First-principles data

rev-vdW-DF2//r2SCAN+rVV10 run on clean α-Al2O3(0001) surface, etch step *OH + *OH → *O + H2O(g) (H2O forming from OH and a neighbouring OH; once the site has reacted with 2 HF), surface area of 1.37 nm² per cell (remark: not checked against measurements; the initial surface may have a lower form) finished: reaction energy (to the separated products) = 2.54 eV, reaction energy (to the adsorbed products, before desorption) = 1.36 eV
r2SCAN+rVV10 run on model SiOCH: methylated a-SiO2, 2.8 Si-CH3 nm⁻², 1.4 OH nm⁻², reaction O-H* + Ru(cymene)(chd) → O-Ru(chd)(cymene·H)* (Ru(cymene)(chd) = (1,3-cyclohexadiene)(p-cymene)ruthenium), A = 1.45 nm² per cell (remark: not checked against measurements; one patch of a glass that a learned potential made; the slab may have a lower form) finished: reaction energy (from the separated reactants to the adsorbed products) = -0.23 eV
rev-vdW-DF2//r2SCAN+rVV10 run on hydroxylated m-ZrO2(-111) slab carrying 4.5 bridging OH per nm², reaction butanal → C4H8O* (in which its C bonds to the surface's O), A = 1.33 nm² per cell (remark: not checked against measurements) finished: reaction energy (from the separated reactants to the adsorbed products) = -1.22 eV
RPBE//rev-vdW-DF2 run on adsorbed NH3 + adsorbed Cl → adsorbed NH2 + adsorbed HCl on Al-terminated Al3Ti(110) (remark: not checked against measurements) finished: reaction energy (each species adsorbed separately) = 0.92 eV
RPBE//rev-vdW-DF2 run on the reaction AlBrI* → AlI* + Br* on Al-terminated γ-TiAl(110) (remark: this method puts whole depositions too far uphill) finished: reaction energy (each species adsorbed separately) = 0.18 eV
optB88-vdW//rev-vdW-DF2 run on the reaction Mo(C2H5)Br3* → Mo(C2H4)Br3* + H* on Mo(110) (remark: this method puts whole depositions too far uphill) finished: reaction energy (each species adsorbed separately) = -0.68 eV
r2SCAN+rVV10//rev-vdW-DF2 run on SiCl2CH3 dissociation into CH3 and SiCl2 on the Ni-terminated (100) surface of δ-Ni2Si (lattice axes b < a < c) (remark: not checked against measurements) finished: reaction energy (each species adsorbed separately) = 0.52 eV
r2SCAN+rVV10 run on 2×1-reconstructed Ge(100) with both atoms of each dimer terminated by one H apiece, reaction SiH4 → SiH3* + H*, A = 1.28 nm² per cell (remark: not checked against measurements) finished: reaction energy (from the separated reactants to the adsorbed products) = -0.16 eV
RPBE//rev-vdW-DF2 run on CHCOH* dissociation to CCOH* + H* at the (0001) surface of ruthenium (remark: not checked against measurements) finished: reaction energy (each species adsorbed separately) = 0.06 eV
RPBE//r2SCAN+rVV10 run on otherwise clean Si(001)-2x1 strained in plane by −1.5%, reaction SiH2* → SiH* + H* (decomposition of an adsorbed fragment; the group's H moves to a surface Si atom that is bonded to its site) bridging neighbouring atoms of two dimers in one row (Si and Si), A = 2.29 nm² per surface cell (remark: not checked against measurements; a state with two lone dangling bonds may have a lower, spin-polarized form; its electronic state is in doubt) finished: reaction energy = 0.10 eV
optB88-vdW//r2SCAN+rVV10 run on amorphous RuO2 film on Ru(0001) bearing 3.8 OH/nm² (model of the native oxide on Ru), reaction O-H* + TiCl4 → O-TiCl3* + HCl, A = 1.57 nm² per cell (remark: not checked against measurements; a structure isn't fully relaxed; its electronic state is in doubt; one patch of a glass that a learned potential made; other bonds change too) finished: reaction energy (from the separated reactants to the adsorbed products) = -0.89 eV, reaction energy (from the separated reactants to the separated products) = -0.51 eV
rev-vdW-DF2//r2SCAN+rVV10 run on β-Si3N4(0001) with 6.0 Cl and 6.0 NH per nm², reaction Cl* + SiMe3(NMe2) → NMe2* + SiMe3Cl (SiMe3(NMe2) = (dimethylamino)trimethylsilane), 1.50 nm² cell (remark: not checked against measurements) finished: reaction energy (from the separated reactants to the adsorbed products) = -0.47 eV, reaction energy (from the separated reactants to the separated products) = -0.18 eV, desorption energy of the gaseous product = 0.30 eV